First-principles data

InGaSe2, sheet, two layers, turned 180°, Se over Se / DFT (LDA) / calculated VBM–CBM gap: 1.22 eV
SiC3 [P-4m2] / GW (G₀W₀@PBE) / calculated VBM–CBM gap: 2.19 eV
Cu2 Ga1 In1 O4 [P-6m2], 2 + 2 superlattice / RPBE+D3 / calculated VBM–CBM gap: 0.34 eV
SnSe2, sheet, two layers, turned 180°, Se over Se / DFT (r2SCAN) / calculated VBM–CBM gap: 0.89 eV
Cd1 Cl6 Cs2 Pb1 [Fm-3m] / PBE0@PBE / calculated VBM–CBM gap: 4.08 eV
As1 Br2 P1 Pd2 [P2_1] / HSEsol / calculated VBM–CBM gap: 0.37 eV
Ge1 O4 Si1 [F-43m], 1 + 1 superlattice / GLLB-SC / calculated VBM–CBM gap: 7.71 eV
Sb2 Se1 Te2, atomically thin sheet, two layers, parallel, Te over Te / HSE06@PBE / calculated VBM–CBM gap: 0.60 eV
Cd2 S2 Te1 Zn1 [Imm2] / revPBE / calculated VBM–CBM gap: 0.59 eV
Al2SbAs [P-4m2], 1 + 1 superlattice / RPBE+D3(BJ) / calculated VBM–CBM gap: 0.85 eV
Br3 Cl3 Cs2 W1 [R-3m], 2 + 2 superlattice / DFT (PBE) / calculated VBM–CBM gap: 0.00 eV
Mg2 S2 Se1 Te1 Zn2 [Pm], 1 + 1 superlattice / SCAN / calculated VBM–CBM gap: 1.48 eV
O4 Sn1 Ti1 [I-4m2], 1 + 1 superlattice / DFT (PBE) / calculated VBM–CBM gap: 2.29 eV
AlB2-type TaB2 [P6/mmm] / PW91 / calculated VBM–CBM gap: 0.00 eV; vs measured: band gap = 0 eV (metallic, no gap)
Bi2 Ge1 Se1 Te3, atomically thin sheet, two layers, parallel, Te over Bi / hybrid DFT (HSE06) (remark: doubtful: the step to a band edge, which was taken from another method's bands, may not hold here) / calculated VBM–CBM gap: 0.00 eV
BaSrTi2O6 (BST 50/50) [P4/mmm], 2 + 2 superlattice / DFT (r2SCAN) / calculated VBM–CBM gap: 2.19 eV; vs measured: Ba0.5Sr0.5TiO3 (alloy, Pm-3m): optical gap = 3.2 eV (film, spin-coated at 8000 rpm on Si(100), annealed 850 C, reflectance Tauc plot)
Al1 As3 Ga1 In2 P1 [R3m], 1 + 1 superlattice / hybrid DFT (HSE06) / calculated VBM–CBM gap: 0.72 eV
cubic strontium titanium trioxide / GW (G₀W₀@PBE) / calculated VBM–CBM gap: 3.42 eV; vs measured: band gap = 3.2 eV (bulk)
Bi2S3, sheet / LDA (VWN) / calculated VBM–CBM gap: 0.99 eV
As1 Ga4 P2 Sb1 [Cm], 1 + 1 superlattice / DFT (PBE) (remark: doubtful: the gap is so narrow that the bands may be crossed or inverted) / calculated VBM–CBM gap: 0.12 eV
InTe (indium(II) telluride), atomically thin sheet / PBE+D3(BJ) / calculated VBM–CBM gap: 1.66 eV
Ge1 Sc2 Se2 Te2, atomically thin sheet / hybrid DFT (HSE06) / calculated VBM–CBM gap: 0.56 eV
Bi3 Th1 [Pm-3m] / DFT (LDA) / calculated VBM–CBM gap: 0.00 eV
Al2PAs [R3m] / HSE06@PBE / calculated VBM–CBM gap: 2.06 eV